Computed values

## Ta3NbCo12 (Im-3m)
MS1 results
remark: doubtful: it includes the strain energy of another functional's geometry
formation energy per atom: -0.23 eV/atom

## Hf₂AlN MAX phase
r²SCAN+SOC results
remark: doubtful: it includes the strain energy of another functional's geometry
formation energy per atom: -1.17 eV/atom

## YZrAs (I4/mmm)
DFT (r2SCAN) results
formation energy per atom: -1.15 eV/atom

## AgCu (R-3m)
PET-MAD-S 1.6 (machine-learned potential) results
formation energy per atom: 0.14 eV/atom

## ordered Ga₀.₆₂₅Al₀.₃₇₅Se₀.₈₇₅S₀.₁₂₅ (P3m1)
DFT (LDA) results
remark: doubtful: it includes the strain energy of another functional's geometry
formation energy per atom: -0.62 eV/atom

## SrAu₃Si₂ (C2/m)
r²SCAN+D3(BJ)-ATM+SOC results
remark: doubtful: it includes the strain energy of another functional's geometry
formation energy per atom: -0.45 eV/atom

## Ti₅TaRu₆ (Immm)
DFT-PBEsol results
formation energy per atom: -0.70 eV/atom

## Ti6Co5Ni3Zn2 (Pm)
DFT-PBEsol results
formation energy per atom: -0.40 eV/atom

## ordered Sn₀.₃₇₅Ge₀.₆₂₅S₀.₃₇₅Te₀.₆₂₅ (Pm)
DFT (LDA) results
remark: doubtful: it includes the strain energy of another functional's geometry
formation energy per atom: -0.21 eV/atom

## MgLaRu (P6̄2m)
DFT (r2SCAN) results
formation energy per atom: -0.16 eV/atom

## W₇Ag (Cmmm)
vdW-DF3-opt2 results
remark: doubtful: it includes the strain energy of another functional's geometry
formation energy per atom: 0.15 eV/atom

## TaIr₂Ga (I4/mmm)
r²SCAN-L results
formation energy per atom: -0.61 eV/atom

## Ta2W4GaB7 (C2)
DFT-PBEsol results
remark: doubtful: it relaxed to a cell whose proportions differ from the given one's by over 8%
formation energy per atom: -0.27 eV/atom

## WNbVCrC₃ (Pm)
MACE-MPA-0 (machine-learned potential) results
formation energy per atom: -0.25 eV/atom

## CuIn2PSe2 (I-4m2)
DFT-PBEsol results
formation energy per atom: -0.34 eV/atom

## YAu₂Ga₂ (P4/nmm)
PET-MAD-S 1.6 (machine-learned potential) results
formation energy per atom: -0.69 eV/atom

## InGaO₃ (Cmc2₁)
rev-vdW-DF2 results
formation energy per atom: -1.81 eV/atom

## La6As3Bi2Sb (C2/m)
DFT-PBEsol results
formation energy per atom: -1.27 eV/atom

## IrSn₄ (P4/nbm)
vdW-DF2 results
formation energy per atom: 0.02 eV/atom

## TiV3Mo4Pd4 (I4mm)
DFT (r2SCAN) results
formation energy per atom: -0.23 eV/atom

## Rb₂VSe₅ (C2)
GAM results
remark: not the ground state; doubtful: it includes the strain energy of another functional's geometry
formation energy per atom: -0.58 eV/atom

## In8Al2AsPSb8 (C222)
PET-OMat-S (machine-learned potential) results
formation energy per atom: -0.12 eV/atom

## RbK3Na2Li2Te4 (Fmm2)
PET-OMat-S (machine-learned potential) results
formation energy per atom: -1.03 eV/atom

## ZrTi₂Ir₂RhIn₃ (Amm2)
DFT (r2SCAN) results
formation energy per atom: -0.64 eV/atom

## LaYO₂ (R3̄m)
hybrid DFT (HSE06) results
remark: doubtful: it includes the strain energy of another functional's geometry
formation energy per atom: -2.96 eV/atom

## Cs2GeCl5I (I4mm)
hybrid DFT (HSE06) results
formation energy per atom: -1.40 eV/atom

## ordered In₀.₆₂₅Ga₀.₃₇₅Se (Pm)
PET-OMat-S+D3(BJ) (machine-learned potential) results
formation energy per atom: -0.50 eV/atom

## Mo10CuRhAl4 (I-42m)
PET-OMAD-S (machine-learned potential) results
formation energy per atom: -0.13 eV/atom

## Ba₂TiMnSe₆ (P3̄m1)
SevenNet-0 (machine-learned potential) results
remark: not the ground state
formation energy per atom: -1.29 eV/atom

## TiRh₅ (Cmmm)
r²SCAN+D3(BJ) results
formation energy per atom: -0.45 eV/atom

## NbNiSn (F4̄3m)
hybrid DFT (HSE06) results
remark: doubtful: it includes the strain energy of another functional's geometry
formation energy per atom: -0.20 eV/atom

## ordered W₀.₂Mo₀.₈S₀.₈Se₁.₂ (Cm)
r²SCAN+D3(BJ) results
formation energy per atom: -0.85 eV/atom